DFT results

- shorted FeCAP made of (111)-oriented Pca21 Hf0.5Zr0.5O2 and Ru(0001) electrodes, 6 cation planes thick, ordered alloy, hcp Ru strained to fit the film, abrupt single-domain model, polarization counted from cubic fluorite, with Al in place of the metal of the electrode's first plane at its top interface, polarized toward the top interface, at the interface that the polarization points away from: r2SCAN+rVV10 (remark: not checked against measurements) vertical distance between the outermost film cations and the electrode's surface plane 2.87 Å, rumpling of the electrode's first atomic plane 0.15 Å, Bader charge per unit area of the electrode half nearer the interface 1.17 e/nm², mean Bader charge on the outermost oxygen atoms of the film -1.25 e, height of the film's outermost O atom relative to its last cation plane 0.95 Å
- wurtzite AlN(0001) capacitor with short-circuited Pt(111) electrodes, 8 cation planes thick, fcc Pt strained to fit the film, single domain, with 1/3 F added for each outermost cation at its top interface, polarized toward the top interface, at the interface that the polarization points away from: r2SCAN+rVV10 (remark: not checked against measurements; an electrode reconstructed) vertical distance between the outermost film cations and the electrode's surface plane 2.64 Å, rumpling of the electrode's first atomic plane 0.35 Å, Bader charge per unit area of the electrode half nearer the interface 1.23 e/nm², mean Bader charge on the outermost nitrogen atoms of the film -1.95 e, height of the film's outermost N atom relative to its last cation plane 0.52 Å